Computed values

## Sn₂Ge₃C (Cm), neutral carbon interstitial, 30 atoms/cell
HSE06 results
D(E) averaged from about 0.4 eV below to about 0.4 eV above EF: 0.095 states/eV per atom

## Ag₂Cu₃(100) surface (P4/mmm), 9.8 Å thick
MACE-MPA-0 (machine-learned potential) results
surface energy γ: 1.09 J/m2